First-principles data

Compound, System, Theory, Remark, Result
gas-phase reaction AlMe2(iPr) → AlHMe2 + propene, -, r²SCAN-D4//PBE0-D3(BJ), the same calculation in ωB97M-V missed its lab check, single-step barrier height in enthalpy at 298 K 104.8 kJ mol⁻¹
the gas-phase ligand exchange MoO2Br2 + SiH2Cl2 → MoO2BrCl + SiH2BrCl, -, CCSD(T)//ωB97X-D3(BJ), "not checked against measurements; its basis overbinds saddles with such heavy atoms, so the barrier is probably too low", "Δ‡H at 298 K (singlet PES, referenced to separated reactants) 102.1 kJ mol⁻¹"
gas-phase reaction Si(OMe)3(OiPr) → SiH(OMe)3 + Me2CO, -, ωB97M-V//PBE0-D3(BJ), not checked against measurements, single-step barrier height in enthalpy at 298 K 288.9 kJ mol⁻¹; Gibbs free energy of activation at 298 K and 1 bar (one step) 294 kJ mol⁻¹; Gibbs free energy of activation at 500 K and 1 bar (one step) 295 kJ mol⁻¹; Gibbs free energy of activation at 700 K and 1 bar (one step) 296 kJ mol⁻¹
gas-phase reaction RuHF2 → RuF + HF, -, CCSD(T)//PBE0-D3(BJ), not checked against measurements; the saddle lies below the separated products, single-step barrier height in enthalpy at 298 K 146.5 kJ mol⁻¹
gas-phase reaction MoOCl3 + SiH4 → Mo(O)HCl2 + SiH3Cl, -, PBE0-D3(BJ), not checked against measurements, "single-step enthalpy barrier at 298 K from separated reactants 42.0 kJ mol⁻¹; S(TS) − ΣS(separated reactants) at 298 K and 1 bar, one step -153 J/(mol K)"
gas-phase abstraction Ru(CH2CHCHCH2)(PhEt) + CH3 → Ru(cyclo[C(CHCH3)CHCHCHCHCH])(CH2CHCHCH2) + CH4, PhEt: ethylbenzene, r²SCAN-D4//ωB97X-D3(BJ), the same calculation in ωB97M-V missed its lab check on activation energies, enthalpic barrier at 298 K from infinitely separated reactants along the doublet reaction path 22.7 kJ mol⁻¹
gas-phase silylation reaction NbCl₅ + SiH₄ → Nb(SiH₃)Cl₄ + HCl, -, CCSD(T)//ωB97X-D3(BJ), "not checked against measurements; its basis overbinds saddles with such heavy atoms, so the barrier is probably too low", "Δ‡H at 298 K (singlet PES, referenced to separated reactants) 122.1 kJ mol⁻¹"
the gas-phase protolysis IrF6 + (CH3)3CNH2 → Ir((CH3)3CNH)F5 + HF, -, PW6B95-D3(BJ)//ωB97X-D3(BJ), the same calculation in ωB97M-V missed its lab check on activation energies; strong spin-orbit coupling is left out, enthalpic barrier at 298 K from infinitely separated reactants along the doublet reaction path 34.8 kJ mol⁻¹
the gas-phase reaction Ir(iPr-amd)(chd) + NH3 → Ir(NH2)(chd) + HiPr-amd, "chd: 1,3-cyclohexadiene, iPr-amd: N,N'-diisopropylacetamidinato", PBE0-D3(BJ)//ωB97M-V, not checked against measurements; the saddle lies below the separated products; the barrier from the reactants' complex may be much higher, single-step enthalpy barrier at 298 K from separated reactants 24.1 kJ mol⁻¹
gas-phase reaction B(iPr)3 → BH(iPr)2 + propene, -, PBE0-D3(BJ), the same calculation in ωB97M-V missed its lab check; the saddle lies below the separated products, single-step barrier height in enthalpy at 298 K 127.8 kJ mol⁻¹; single-step entropy of the transition state relative to the reactants at 298 K and 1 bar -17 J/(mol K)
gas-phase reaction Co(dmap)3 + H2O → Co(OH)(dmap)2 + Hdmap, dmap: 1-dimethylamino-2-propoxo, r²SCAN-D4//PBE0-D3(BJ), not checked against measurements; the saddle lies below the separated products; a ground state's spin is unsure; the barrier from the reactants' complex may be much higher, single-step enthalpy barrier at 298 K from separated reactants 3.2 kJ mol⁻¹
gas-phase reaction CH3CH2SH + SiH(OSiH3)3 → H2 + Si(OSiH3)3(SCH2CH3), second reactant: a molecular model of a hydride; surface modeled: silica, ωB97M-V//ωB97X-D3(BJ), not checked against measurements, "Δ‡H at 298 K (singlet PES, referenced to separated reactants) 186.7 kJ mol⁻¹"
gas-phase reaction ZnEtCl → ZnHCl + C2H4, -, r²SCAN-D4//PBE0-D3(BJ), not checked against measurements, single-step barrier height in enthalpy at 298 K 204.0 kJ mol⁻¹
homogeneous gas reaction WOF₄ + HI → W(OH)F₄I (addition route), -, ωB97M-V//ωB97X-D3(BJ), not checked against measurements, "Δ‡H at 298 K (singlet PES, referenced to separated reactants) 101.3 kJ mol⁻¹"
gas-phase reaction InMe2(dmp) + H2O → InMe2(OH) + NMe2Pr, dmp: 3-dimethylaminopropyl, ωB97M(2)//PBE0-D3(BJ), not checked against measurements; the barrier from the reactants' complex may be much higher, single-step enthalpy barrier at 298 K from separated reactants 76.9 kJ mol⁻¹
gas-phase reaction WCl5 + H2 → WHCl4 + HCl, -, PBE0-D3(BJ), not checked against measurements; spin-orbit coupling is treated only roughly, "single-step enthalpy barrier at 298 K from separated reactants 96.5 kJ mol⁻¹; S(TS) − ΣS(separated reactants) at 298 K and 1 bar, one step -113 J/(mol K)"
protonolysis reaction SiH₂I₂(g) + HI(g) → SiHI₃(g) + H₂(g), -, CCSD(T)//ωB97X-D3(BJ), "the same calculation in ωB97M-V missed its lab check on activation energies; its basis overbinds saddles with such heavy atoms, so the barrier is probably too low", "Δ‡H at 298 K (singlet PES, referenced to separated reactants) 162.4 kJ mol⁻¹"
gas-phase silylation reaction WOCl₄ + SiH₄ → WO(SiH₃)Cl₃ + HCl, -, ωB97M-V//ωB97X-D3(BJ) (ωB97X-V for some structures), not checked against measurements, "Δ‡H at 298 K (singlet PES, referenced to separated reactants) 134.9 kJ mol⁻¹"
the gas-phase reaction Al(CH3CH(CH3)O)(CH3)2 + Si(OCH3)(OSiH3)3 → Al(OSi(OSiH3)3)(CH3)2 + CH3CH(CH3)OCH3, second reactant: a molecular model of a methoxy group; surface modeled: silica, PW6B95-D3(BJ)//ωB97X-D3(BJ), not checked against measurements, "Δ‡H at 298 K (singlet PES, referenced to separated reactants) 104.6 kJ mol⁻¹"
insertion reaction SiH₂I₂ + SiCl₂ → SiH₂ISiCl₂I in the gas phase, -, PBE0-D3(BJ)//ωB97X-D3(BJ), the same calculation in ωB97M-V missed its lab check on activation energies, "Δ‡H at 298 K (singlet PES, referenced to separated reactants) 6.8 kJ mol⁻¹"
gas-phase reaction Co(Me-amd)3 + H2O → Co(OH)(Me-amd)2 + HMe-amd, "Me-amd: N,N'-dimethylacetamidinato", r²SCAN-D4//PBE0-D3(BJ), not checked against measurements; the saddle lies below the separated products; the program warned about an electronic state; the products need a change of spin; the barrier from the reactants' complex may be much higher, single-step enthalpy barrier at 298 K from separated reactants 36.2 kJ mol⁻¹
gas-phase reaction Si(CH3)3(N(C(CH3)(NCH(CH3)2))(CH(CH3)2)) → Si(CH3)3(N(C(CH3)(NH))(CH(CH3)2)) + CH3CHCH2, -, rev-vdW-DF2//PBE0-D3(BJ), the same calculation in ωB97M-V missed its lab check on main-group barriers, activation enthalpy of an individual reaction step at 298 K 236.4 kJ mol⁻¹
gas-phase reaction TiCp(OtBu)3 → TiCp(OH)(OtBu)2 + Me2C=CH2, -, ωB97M-V//PBE0-D3(BJ), not checked against measurements, single-step barrier height in enthalpy at 298 K 227.9 kJ mol⁻¹; Gibbs free energy of activation at 298 K and 1 bar (one step) 226 kJ mol⁻¹; Gibbs free energy of activation at 500 K and 1 bar (one step) 224 kJ mol⁻¹; Gibbs free energy of activation at 700 K and 1 bar (one step) 221 kJ mol⁻¹
gas-phase reaction MoCl4(PMe3)2 + SiH4 → MoHCl3(PMe3)2 + SiH3Cl, -, ωB97M-V//PBE0-D3(BJ), not checked against measurements; oxidative addition wasn't searched, single-step enthalpy barrier at 298 K from separated reactants 137.6 kJ mol⁻¹; one-step Gibbs free energy barrier at 298 K and 1 bar relative to the separated reactants 191 kJ mol⁻¹; one-step Gibbs free energy barrier at 500 K and 1 bar relative to the separated reactants 227 kJ mol⁻¹; one-step Gibbs free energy barrier at 700 K and 1 bar relative to the separated reactants 262 kJ mol⁻¹
gas-phase oxidative addition of N₂H₄ to RhCl(PF₃)₂ to form Rh(NH₂)₂Cl(PF₃)₂, -, ωB97M-V//ωB97X-D3(BJ), this method missed its lab check on activation energies; spin-contaminated, "Δ‡H at 298 K (singlet PES, referenced to separated reactants) 61.3 kJ mol⁻¹"
gas-phase reaction MoCl4(thf)2 + SiH4 → MoHCl3(thf)2 + SiH3Cl, thf: tetrahydrofuran, ωB97M(2)//PBE0-D3(BJ), not checked against measurements; oxidative addition wasn't searched, single-step enthalpy barrier at 298 K from separated reactants 82.8 kJ mol⁻¹
the gas-phase reaction HfCp(NMe2)3 → HfCpH(NMe2)2 + MeN=CH2, -, ωB97M(2)//PBE0-D3(BJ), not checked against measurements, single-step barrier height in enthalpy at 298 K 186.8 kJ mol⁻¹
gas-phase reaction SrCp2 + NH3 → SrCp(NH2) + CpH, -, ωB97M-V, not checked against measurements; the saddle lies below the separated products; the barrier from the reactants' complex may be much higher, "single-step enthalpy barrier at 298 K from separated reactants 96.0 kJ mol⁻¹; one-step Gibbs free energy barrier at 298 K and 1 bar relative to the separated reactants 137 kJ mol⁻¹; one-step Gibbs free energy barrier at 500 K and 1 bar relative to the separated reactants 166 kJ mol⁻¹; one-step Gibbs free energy barrier at 700 K and 1 bar relative to the separated reactants 194 kJ mol⁻¹; S(TS) − ΣS(separated reactants) at 298 K and 1 bar, one step -138 J/(mol K)"
gas-phase reaction Al(iPr-amd)(CH3)2 → Al(CH3CH(CH3)NC(CH2)NCH(CH3)CH3)(CH3) + CH4, "iPr-amd: N,N'-diisopropylacetamidinate", rev-vdW-DF2//PBE0-D3(BJ), the same calculation in ωB97M-V missed its lab check on main-group barriers, activation enthalpy of an individual reaction step at 298 K 227.2 kJ mol⁻¹
gas-phase reaction Al(EtCp)(CH3)2 → Al(CH3)3 + cyclo[C(CH2)CHCHCHCH], -, ωB97M-V//PBE0-D3(BJ) in PySCF, "this method missed its lab check on main-group barriers; a bond opens before this saddle, over an unknown barrier", activation enthalpy of an individual reaction step at 298 K 202.0 kJ mol⁻¹
gas-phase reaction Mg(NEt2)2 + NH3 → Mg(NH2)(NEt2) + HNEt2, -, ωB97M-V//PBE0-D3(BJ), not checked against measurements; the saddle lies below the separated products; the reactants first form a complex; the barrier from the reactants' complex may be much higher, single-step enthalpy barrier at 298 K from separated reactants -45.7 kJ mol⁻¹; one-step Gibbs free energy barrier at 298 K and 1 bar relative to the separated reactants 3 kJ mol⁻¹; one-step Gibbs free energy barrier at 500 K and 1 bar relative to the separated reactants 35 kJ mol⁻¹; one-step Gibbs free energy barrier at 700 K and 1 bar relative to the separated reactants 67 kJ mol⁻¹
the gas-phase reaction SbH2(NHMe) → SbH3 + HN=CH2, -, ωB97M(2)//PBE0-D3(BJ), not checked against measurements, single-step barrier height in enthalpy at 298 K 308.2 kJ mol⁻¹